{"formula": "reaction Ir(MeCp)(cod)* → Ir(cyclo[C(CH2)CHCHCHCH])(cod)* + H* on Ir(111) precovered with 1.2 (MeCp) per nm²", "case": "1.61 nm² cell, cod: 1,5-cyclooctadiene", "xc": "harmonic transition-state theory on optB88-vdW//rev-vdW-DF2", "remark": "the same calculation in rev-vdW-DF2 missed its lab check on clean surfaces' barriers; any barrier to entering the layer is left out; may be too fast, as any rise to the separated fragments isn't counted", "decadic logarithm of the reactive sticking coefficient at 300 °C in the absence of blocking by the layer": -1.5}
{"formula": "gaseous As(OEt)3", "case": "name: triethoxyarsine", "xc": "binary-encounter-Bethe (BEB) theory on Hartree-Fock orbitals with an ωB97M-V threshold", "remark": "not checked against measurements", "total electron ionization cross section at 70 eV [Å²]": 22.9, "total electron ionization cross section at 100 eV [Å²]": 22.8, "total electron ionization cross section at 200 eV [Å²]": 18.6, "total electron ionization cross section at 500 eV [Å²]": 11.1, "total electron ionization cross section at 1000 eV [Å²]": 6.81}
{"formula": "gas-phase electron-impact dissociative ionization e + Rh(O)H₂ → Rh(O)H⁺ + H + 2e", "xc": "PBE0-D3(BJ)//ωB97X-D3(BJ)", "remark": "not checked against measurements", "thermodynamic threshold energy at 0 K [eV]": 11.46}
{"formula": "indium(III) phosphide", "case": "(Hᵢ–V_In) defect complex, ground-state configuration in each charge state", "xc": "HSE", "relaxation volume at charge -2, Fermi level at the top of the valence band [Å3]": -12.8, "relaxation volume of the defect with charge -2, electron chemical potential at the CBM [Å3]": -41.2, "dE_f/dε_∥ ((001) biaxial strain, tension positive, charge state -2, E_F = E_VBM) [meV/%]": 52, "dE_f/dε for uniaxial stress ∥ [110] (ε > 0 in tension, q = -2, E_F = E_VBM, min. over orientations) [meV/%]": 19, "strain coefficient of the formation energy (tension positive) for uniaxial loading along [110] with free lateral relaxation, most positive over orientations, charge -2, Fermi level at E_V [meV/%]": 32}
{"formula": "gaseous AlBrI2", "case": "name: bromodiiodoaluminium", "xc": "binary-encounter-Bethe (BEB) theory on Hartree-Fock orbitals with an ωB97M-V threshold", "remark": "not checked against measurements", "Maxwellian EII rate coefficient at kT_e = 2 eV [m³/s]": 6.3e-16, "Maxwellian EII rate coefficient at kT_e = 3 eV [m³/s]": 5.1e-15, "Maxwellian EII rate coefficient at kT_e = 5 eV [m³/s]": 3.1e-14, "Maxwellian EII rate coefficient at kT_e = 10 eV [m³/s]": 1.4e-13}
{"formula": "OH on (CH₃)₃CN/Mo(110) at a precoverage of 1.7 (CH₃)₃CN/nm²", "case": "lateral cell area: 1.75 nm²", "xc": "r2SCAN+rVV10//rev-vdW-DF2", "remark": "the same calculation in rev-vdW-DF2 missed its lab check on clean surfaces", "formation energy with H₂O(g) and H₂(g) as reference states [eV]": -1.55}
{"formula": "Si₄₀C₄₄H₆₀ model of a-SiC:H at 42 at% H", "case": "reaction Si-CH3 + H2O → Si-OH + CH4 of one molecule with one Si-CH3 bond, at one 1.88 Å bond picked as typical, with the attacked Si bonded to 1 H and 3 C, and the leaving C to 3 H and 1 Si at angles of 109°, 111° and 115° to the bond, at the transition state", "xc": "r2SCAN+rVV10", "remark": "the glass is a bond-switching model", "Bader charge on the attacked Si atom [e]": 2.74, "Bader charge q(C) of the leaving atom [e]": -0.61, "Bader charge q of the O from the incoming molecule [e]": -1.35, "Bader charge q(H) of the transferred atom [e]": 0.54}
{"formula": "a (110) superlattice of perovskite SrTiO3 and BaTiO3", "case": "1 and 3 cation planes in turn, stress-free, space group Pm", "xc": "GGA-PBEsol", "remark": "not checked against measurements", "minimum Γ-point optical phonon wavenumber (40-atom cell, without LO/TO splitting) [1/cm]": 82, "ω_max(Γ) (optical modes, 40-atom cell, no LO-TO splitting) [1/cm]": 786}
{"formula": "the gas-phase dissociative electron attachment e⁻ + ZrCl3(NH2) → ZrCl3⁻ + NH2", "xc": "CCSD(T)//ωB97X-D3(BJ)", "remark": "not checked against measurements; a ground state's spin is unsure", "thermodynamic threshold energy at 0 K [eV]": 2.82}
{"formula": "SiF₃N(CH₃)₂* → SiF₂N(CH₃)₂* + F* on the Si-terminated NbSi₂(10-12) surface", "xc": "optB88-vdW//rev-vdW-DF2", "remark": "not checked against measurements", "energy change of the surface reaction, each species adsorbed on its own [eV]": -0.73}
{"formula": "the gas-phase ion-pair formation e⁻ + Rh(Me-amd)(CO) → Rh(CO)⁺ + Me-amd⁻ + e⁻", "case": "Me-amd: N,N'-dimethylacetamidinato", "xc": "r2SCAN-D4//ωB97X-D3(BJ)", "remark": "not checked against measurements", "thermodynamic threshold energy at 0 K [eV]": 9.63}
{"formula": "polar orthorhombic (Pca21) ZrO2 with Al on 6.25% of the cation sites and compensating vacancies on 1.56% of the O sites", "case": "(001) film at 0% biaxial strain, one quasi-random Zr30Al2O63 cell, uniform polarization reversal with oxygen crossing the cation planes, through Pbcm", "xc": "r²SCAN", "remark": "the same calculation in r2SCAN+rVV10 missed its lab check; real films switch at far lower fields", "intrinsic coercive field from the maximum slope of the switching path, forward [MV/cm]": 17.2, "intrinsic coercive field from max. dE/dP along the path, backward switching [MV/cm]": 13.4}
{"formula": "asymmetric Σ3 (552)/(112)[1-10] tilt grain boundary in CsCl-type IrAl", "xc": "r²SCAN", "remark": "not checked against measurements", "grain boundary formation energy [J/m^2]": 1.478, "interface excess volume per area [Å]": 0.43}
{"formula": "gas-phase reaction cyclo[CH(CH2CH3)CH2CH2CH2CH2CH2] → cyclo[C(CH2CH3)CH2CH2CH2CH2CH] + H2", "xc": "r2SCAN+rVV10//ωB97M-V", "remark": "the same calculation in ωB97M-V missed its lab check on main-group barriers", "activation enthalpy of an individual reaction step at 298 K [kJ mol⁻¹]": 415.5}
{"formula": "amorphous In-Ga-Zn oxide (In:Ga:Zn = 3:2:1)", "case": "In atom (with a share of the trapped electrons; neighbours O at 2.13, 2.17 and 2.18 Å; nearest metal In at 2.87 Å; 2.81 Å from the defect) at interstitial H (charge -1; as a hydroxyl; nearest metals Zn at 2.5 Å, Ga at 2.5 Å, In at 2.7 Å, In at 2.8 Å and Ga at 3.0 Å)", "xc": "HSE06 on r2SCAN geometries", "remark": "such values missed their lab check, which had only other elements; a learned potential made the glass; metals trap two of the electrons, and in HSE06 such forms are almost never as stable as charge +1; the sign means little, as η is near 1", "nuclear quadrupole interaction constant C_Q(¹¹⁵In) [MHz]": -247, "electric field gradient asymmetry parameter": 0.89}
{"formula": "3-hexyne adsorbed on Ru(0001), with a quarter layer of O in hcp hollows (2×2)", "case": "coverage 0.99 per nm², intact", "xc": "r2SCAN+rVV10", "adsorbate charge state from Bader charge analysis (net charge, electron gain negative) [e]": -0.30, "adsorbate-induced work-function shift, Δφ [eV]": -1.13}
{"formula": "gas-phase dissociative electron attachment e⁻ + H2 → H⁻ + H", "case": "parent molecule: hydrogen", "xc": "r2SCAN-D4//ωB97X-D3(BJ)", "remark": "not checked against measurements", "thermodynamic threshold energy at 0 K [eV]": 3.70}
{"formula": "Al(CH3CH(CH2)CH3) adsorbed on Al/Sc-terminated Al3Sc(111) precovered with 13.8 Al per nm²", "case": "1.16 nm² cell", "xc": "r2SCAN+rVV10//rev-vdW-DF2", "remark": "the same calculation in rev-vdW-DF2 missed its lab check on clean surfaces", "reaction energy of formation from solid aluminum, gaseous CH₄ and gaseous H₂ [eV]": 2.47, "change in adsorbate binding energy from the clean surface (positive = weakened, negative = strengthened) [eV]": 0.41}
{"formula": "a-Si₃N₄ with an areal density of 4.3 per nm² for NH₂ and 4.3 per nm² for NH", "case": "SiHCl3 adsorbed, slab cell with a surface area of 1.16 nm²", "xc": "transition-state theory on r2SCAN+rVV10", "remark": "not checked against measurements; includes a surface proton's move; one patch of a glass that a learned potential made; the slab has a lower form", "activation energy for molecular desorption from the Arrhenius equation at 250 °C [eV]": 0.81, "log10 of the attempt frequency for molecular desorption in s⁻¹ at 250 °C": 18.0, "log10 of the rate constant for non-dissociative desorption in s⁻¹ at 150 °C": 8.3, "log10 of the rate constant for non-dissociative desorption in s⁻¹ at 250 °C": 10.2, "log10 of the rate constant for non-dissociative desorption in s⁻¹ at 350 °C": 11.4, "log10 of the rate constant for non-dissociative desorption in s⁻¹ at 450 °C": 12.3}
{"formula": "In adatom on freestanding h-BN monolayer with a B vacancy, biaxially stretched by 2%", "case": "where the atom settles on the sheet", "xc": "r2SCAN+rVV10", "remark": "this method missed its lab check", "vertical distance from the sheet midplane [Å]": 1.08}
{"formula": "carbon", "sg": "Fd-3m", "case": "Ga_C center, μ_tot(q = 0) = 1 μB, μ_tot(q = -1) = 0 μB", "xc": "HSE", "E(0/1-) - E_VBM [eV]": 1.00, "E_CBM - E(0/1-) [eV]": 4.29}
{"formula": "clean α-MoO₃(010) surface with an adsorbed W_6 cluster", "case": "most stable structure located, not reacted with the substrate", "xc": "GGA-PBEsol", "remark": "the same calculation in r2SCAN+rVV10 missed its lab check; an atom lies within the surface; a larger cell may hold a lower, longer shape; rests on an intact structure that is metastable against reacting with the surface", "energy to split into supported clusters of 4 and 2 atoms [eV]": -2.45}
{"formula": "CF₄ on the OH/H-terminated Si₀.₅Ge₀.₅(100) surface (OH on each dimer's Si, H on its Ge, on alternate sides of the row)", "case": "molecular adsorption, coverage 0.82 nm⁻²", "xc": "r2SCAN+rVV10", "remark": "one random arrangement of the alloy", "adsorbate charge state from Bader charge analysis (net charge, electron gain negative) [e]": -0.03, "adsorption-induced vacuum level shift [eV]": 0.00}
{"formula": "Sb-doped wurtzite AlN with Sb on 4.17% of cation sites", "case": "zero external stress, random alloy modelled by one Al₄₆Sb₂N₄₈ SQS, no domain walls", "xc": "HSE", "remark": "not checked against measurements", "33 component of the piezoelectric stress tensor e [C m⁻²]": 1.11, "31 component of the piezoelectric stress tensor e [C m⁻²]": -0.51, "15 component of the piezoelectric stress tensor e [C m⁻²]": -0.19, "e31,eff of a substrate-clamped thin film [C m⁻²]": -0.83}
{"formula": "homogeneous gas reaction in which Pt(CH₃)₂(CO)₂ and Si₂H₆ swap ligands to yield PtH(CH₃)(CO)₂ and CH₃SiH₂SiH₃", "xc": "ωB97X-D3(BJ)", "bond length r(Pt–C) (reactant 1, reacting bond) [Å]": 2.09, "BO_Mayer(Pt–C) of the reacting bond in reactant 1": 0.88, "Hirshfeld partial charge on the Pt atom of the first reactant [e]": 0.27, "internuclear distance of the reacting Si–H bond in the second reactant [Å]": 1.49, "MBO(Si–H) for the reacting bond in the second reactant": 0.95, "second reactant's Hirshfeld charge on the reaction-site silicon atom [e]": 0.2}
{"formula": "SiCl2(CH3)2 adsorbed on W(110)", "xc": "r2SCAN+rVV10//rev-vdW-DF2", "remark": "the same calculation in rev-vdW-DF2 missed its lab check", "ΔE_ads (negative for stable adsorption) [eV]": -0.84, "formation energy ΔE_f with respect to gaseous CH₄, SiH₄, HCl and H₂ [eV]": -2.34}
{"formula": "an isolated pair of neutral Kr and Sb atoms", "case": "lowest electronic state found, relative to the separate atoms", "xc": "scalar-relativistic MP2", "remark": "not checked against measurements", "pair interaction energy at an interatomic distance of 0.9 Å [eV]": 354.1, "pair interaction energy at an interatomic distance of 1 Å [eV]": 228.6, "pair interaction energy at an interatomic distance of 1.1 Å [eV]": 153.0, "pair interaction energy at an interatomic distance of 1.2 Å [eV]": 104.9, "pair interaction energy at an interatomic distance of 1.3 Å [eV]": 72.95, "pair interaction energy at an interatomic distance of 1.4 Å [eV]": 50.98}
{"formula": "amorphous phase of In-Ga-Zn-O with 4:2:3 cation stoichiometry", "case": "O atom (of a hydroxyl; neighbours In at 2.13 Å (which has 5 O), Zn at 2.16 Å (4 O), In at 2.22 Å (5 O); H at 0.976 Å; 0.98 Å from the defect) at interstitial H (charge +1; as a hydroxyl; nearest metals In at 2.6 Å, In at 2.7 Å, Zn at 2.9 Å, In at 3.2 Å and In at 3.3 Å)", "xc": "HSE06 on r2SCAN geometries", "remark": "such values missed their lab check; a learned potential made the glass", "¹⁷O quadrupolar coupling constant C_Q [MHz]": -5.93, "electric field gradient asymmetry parameter": 0.42}
{"formula": "Co–Lu pair (neutral atoms, isolated)", "case": "lowest-energy state found, zero impact parameter, as a function of c.m. collision energy", "xc": "scalar-relativistic PBE0", "remark": "not checked against measurements", "r_min at 1000 eV [Å]": 0.633, "r_min at 3000 eV [Å]": 0.4604}
{"formula": "an isolated pair of neutral La and Lu atoms", "case": "lowest electronic state found, head-on collision, by centre-of-mass energy", "xc": "scalar-relativistic Hartree-Fock", "remark": "not checked against measurements", "r_min at 1 eV [Å]": 2.429, "r_min at 3 eV [Å]": 2.218, "r_min at 10 eV [Å]": 1.901, "r_min at 30 eV [Å]": 1.596, "r_min at 100 eV [Å]": 1.274, "r_min at 300 eV [Å]": 1.005}
{"formula": "complex of Mo_W and a nearby H adatom in unsupported monolayer 2H-WS₂", "xc": "r2SCAN+rVV10", "ground-state charge for electron chemical potential at midgap [e]": 0.00}
{"formula": "[Cd(OH)(H₂O)₅]⁺ dissolved in water", "case": "singlet with an octahedral ligand arrangement", "xc": "ωB97M-V/SMD//B3LYP-D4 with 12 explicit outer waters", "average net IAO charge on all outer waters combined [e]": 0.22}